Simulation summary

- NaNiAlF₆ (sodium nickel aluminum fluoride) (space group P4₂nm): r2SCAN+U modulus of the nickel nuclear quadrupole coupling e²Qq/h 2.58 MHz, highest ν_NQR(Ni) 1.34 MHz, electric field gradient Vzz at Al -0.28 ×10²¹ V/m², asymmetry parameter of the electric field gradient at Al 0.78, modulus of the aluminum nuclear quadrupole coupling e²Qq/h 1.00 MHz, highest ν_NQR(Al) 0.275 MHz
- VCuZn2 (space group P4/mmm): r2SCAN modulus of the copper nuclear quadrupole coupling e²Qq/h 12.9 MHz, highest ν_NQR(Cu) 6.43 MHz, electric field gradient Vzz at Zn -1.81 ×10²¹ V/m², asymmetry parameter of the electric field gradient at Zn 0.00, modulus of the zinc nuclear quadrupole coupling e²Qq/h 5.35 MHz, highest ν_NQR(Zn) 1.60 MHz
- NaLi₂RhH₆ (sodium lithium rhodium hydride) (space group P3̄m1): r2SCAN modulus of the lithium nuclear quadrupole coupling e²Qq/h 0.180 MHz, highest ν_NQR(Li) 0.090 MHz, electric field gradient Vzz at Rh 4.67 ×10²¹ V/m², asymmetry parameter of the electric field gradient at Rh 0.00, electric field gradient Vzz at H 1.03 ×10²¹ V/m², asymmetry parameter of the electric field gradient at H 0.32
- CsSmMo₂O₈ (cesium samarium molybdenum oxide) (space group P3̄m1): r2SCAN modulus of the molybdenum nuclear quadrupole coupling e²Qq/h 0.694 MHz, highest ν_NQR(Mo) 0.208 MHz
- TiNiGe (space group Pnma): r2SCAN modulus of the nickel nuclear quadrupole coupling e²Qq/h 6.13 MHz, highest ν_NQR(Ni) 3.14 MHz, electric field gradient Vzz at Ge 3.49 ×10²¹ V/m², asymmetry parameter of the electric field gradient at Ge 0.53, modulus of the germanium nuclear quadrupole coupling e²Qq/h 16.6 MHz, highest ν_NQR(Ge) 2.70 MHz
- MgRuSi2 (space group Cmcm): r2SCAN modulus of the ruthenium nuclear quadrupole coupling e²Qq/h 107 MHz, highest ν_NQR(Ru) 32.1 MHz, electric field gradient Vzz at Si -4.36 ×10²¹ V/m², asymmetry parameter of the electric field gradient at Si 0.06
- Sc₆GeSb₂Te₃ (space group C2/m): r2SCAN modulus of the antimony nuclear quadrupole coupling e²Qq/h 10.0 MHz, highest ν_NQR(Sb) 2.92 MHz
- RbBiMnTe₃ (rubidium bismuth manganese telluride) (space group P2₁/m): r2SCAN+rVV10 modulus of the bismuth nuclear quadrupole coupling e²Qq/h 66.7 MHz, highest ν_NQR(Bi) 11.1 MHz, electric field gradient Vzz at Mn -1.18 ×10²¹ V/m², asymmetry parameter of the electric field gradient at Mn 0.02, modulus of the manganese nuclear quadrupole coupling e²Qq/h 9.42 MHz, highest ν_NQR(Mn) 2.82 MHz